DFT results

1. PdCo2AsTe in P21/m: SevenNet-0 (machine-learned potential) lowest optical-branch frequency at the BZ center (negative for an imaginary mode) 58.61 cm⁻¹